Calculated properties

According to r2SCAN, cleavage through a sheet of Ca on Ru sites in the (0001) plane of Ru (space group P63/mmc) (3.95 Ca per nm² or 1 per 4 primitive cells of the plane, neutral cell, cut between atomic planes 2.13 Å apart, with Ca on the relaxed surface after cleaving) has a workfunction (of the face with Ca) of 2.70 eV.